DFT results

We ran DFT-PBEsol on Pb₂CdSeTe₂ (P3m1, #156) and found that its m_h* (harmonic average over directions) is 0.512 m0.
We ran DFT-r2SCAN on VAuO₂ (R3̄m, #166) (FM spin arrangement) and found that its magnetization M is 0.26 μB per atom.
When Cd₂PCl (R3m, #160) (biaxial ε_∥ = +0.8%, (0001) plane) is calculated with DFT-PBEsol, the cell parameter a is 4.324 angstrom, the c-axis length is 20.39 angstrom, the ρ_calc is 4.395 g cm⁻³, the mean nearest-neighbour distance is 2.531 angstrom, the minimum distance from Cl to its nearest neighbors is 2.749 angstrom and the longest Cl bond length in the first coordination shell is 3.023 angstrom.
When AgLi₃O₃ (P4₂/mnm, #136) is calculated with SevenNet-0 (machine-learned potential), the volume is 11.1 Å3/atom.
We ran DFT-PBE on a two-dimensional crystal of bismuth(III) chloride and found that its mean nearest-neighbour distance is 2.751 angstrom, its vertical height h between the lowest and highest atoms is 3.136 angstrom, its cell parameter a is 7.106 angstrom and its ⟨d_NN⟩ (Cl site, 2-fold coordination) is 2.751 angstrom.
When Ga₃As₂Sb (P3m1, #156) (biaxial ε_∥ = +1%, (0001) plane) is calculated with PET-MAD-S 1.6 (machine-learned potential), the energy relative to the unstrained structure is 2.041 meV/atom and the average in-plane normal stress (+ tensile, − compressive) is 1.285 GPa.
We ran DFT (LDA) on NbGaCGe (R3m, #160) and found that its calculated E_g is 0.00 eV.
We ran revPBE+D3(BJ) on silver gallate (R3m, #160) (remark: doubtful: it includes the strain energy of another functional's geometry) and found that its energy per atom referenced to the I4̄2d structure is -46.91 meV/atom.
When Co2GeS2Se (P21) (+1.2% biaxial strain in the (010) plane) is calculated with PET-OMat-S (machine-learned potential), the volume is 14.9 Å3/atom.
When Ga2B2N3P (Cm) is calculated with PET-MAD-S 1.6 (machine-learned potential), the volume is 10.2 Å3/atom.
When NaLaTi2O6 (Fm-3m) is calculated with revTPSS, the calculated minimum direct energy gap is 1.901 eV.
When Ga₆Al₂Te₃Se₃S₂ (Pm, #6) is calculated with r2SCAN+D3(BJ), the volume is 26.0 Å3/atom.
We ran PW91 on PbMgIn₂ (P6₃/mmc, #194) (remark: doubtful: the k-mesh, or the interpolation on it, may be too coarse) and found that its density of states N(E) averaged over approximately E_F ± 0.2 eV is 0.405 states/eV per atom.
We ran PBE+U on VBaP₂O₈ (C2/c, #15) and found that its ΔE_f is -2.95 eV/atom.
We ran DFT-r2SCAN on Ta₃S₄ (C2/m, #12) (uniaxial ε_[100] = +2%, ε_⊥ = 0) and found that its density of states N(E) averaged over approximately E_F ± 0.2 eV is 0.394 states/eV per atom.
We ran DFT-HSE06 on TiZrLi₄Si₂O₁₀ (P4mm, #99) (+2.4% equibiaxial strain in (001), other strain components zero) and found that its calculated minimum direct energy gap is 5.272 eV.
We ran GW (G0W0 from PBE) on rutile (titanium(IV) oxide) (sheared by +4.5% between the [001] and [100] axes) and found that its calculated minimum direct energy gap is 3.223 eV. Measurements on unstrained TiO2 (rutile, P42/mnm) find a smallest direct gap of 3.2 eV.
When Te₂Ta₂O₉ (Fdd2, #43) is calculated with DFT-PBE, the conduction-band effective mass is 0.92 m0.
When Cu3Br2I (I4/mmm) is calculated with DFT-PBE (remark: doubtful), the density of states N(E) averaged over approximately E_F ± 0.2 eV is 0.216 states/eV per atom.
When AlTiO₃ (R3c, #161) is calculated with MACE-MPA-0 (machine-learned potential), the ΔE_f is -2.98 eV/atom.
We ran PBE+D3(BJ) on Hf3ZrS6Se2 (Pm) (+3% biaxial strain in the (001) plane) and found that its cell parameter a is 6.487 angstrom, its lattice parameter b is 3.751 angstrom, its c-axis length is 11.54 angstrom, its ρ_calc is 5.780 g cm⁻³, its mean nearest-neighbour distance is 2.584 angstrom and its minimum distance from Zr to its nearest neighbors is 2.564 angstrom.
We ran SCAN on Cu6FeGeS8 (F-43m) (at 20 GPa) and found that its density of states N(E) averaged over approximately E_F ± 0.4 eV is 0.375 states/eV per atom and its near-E_F spin polarization is 15.28 %.
We ran revPBE+D3(BJ) on BiSbTe₃ (R3̄m, #166) (R3̄m ordered phase, 33% dissimilar pairs) and found that its energy relative to the R3̄m ordering with 0% unlike pairs is 0.416 meV/atom.
We ran DFT-PBEsol on calcite-type zinc(II) carbonate (+2.25% equibiaxial strain in (0001), other strain components zero) and found that its calculated E_g is 3.51 eV.
We ran PET-OMAD-S (machine-learned potential) on Pt₄NaSb₂ (R3̄m, #166) and found that its ΔE_f is -0.29 eV/atom.
When Ru₃VZr₂Si₃ (Amm2, #38) (uniaxial [001] strain of +3%) is calculated with DFT-PBEsol (remark: doubtful), the largest local magnetic moment (spin contribution) is 0.003 μB.
We ran SevenNet-0 (machine-learned potential) on Zn2PtGa (F-43m) (remark: without LO-TO splitting) and found that its ω_max(Γ) is 142 cm-1.
We ran DFT (LDA) on a sheet of MnPTe3 and found that its mean nearest-neighbour distance is 2.493 angstrom, its vertical height h between the lowest and highest atoms is 3.085 angstrom, its cell parameter a is 6.610 angstrom and its mean first-shell distance at the Te site is 2.569 angstrom.
We ran DFT-r2SCAN on zincblende beryllium monosulfide (uniaxial [001] strain of +0.75%) and found that its ρ_calc is 2.350 g cm⁻³, its mean nearest-neighbour distance is 2.112 angstrom, its minimum distance from Be to its nearest neighbors is 2.112 angstrom, its longest Be bond length in the first coordination shell is 2.112 angstrom and its mean transverse normal strain is -0.207 %. Measurements on unstrained BeS (cubic, F-43m) find a density of 2.36 g/cm³ (298 K).
We ran DFT-PBE on calcium titanium trioxide (Pm3̄m, #221) (constrained to the SrTiO₃ lattice) (remark: without LO-TO splitting) and found that its ω_max(Γ) is 513 cm-1.
We ran PBE+D3(BJ) on Al₃PAs₂ (I4̄m2, #119) (uniaxial ε_[100] = +2.25%, ε_⊥ = 0) and found that its energy relative to the unstrained structure is 4.864 meV/atom and its σ (uniaxial, tension positive) is 3.096 GPa.
When HfAl₂SrO₆ (Imm2, #44) (biaxial ε_∥ = -1.6%, (001) plane) is calculated with DFT-PBE, the calculated E_g is 4.05 eV.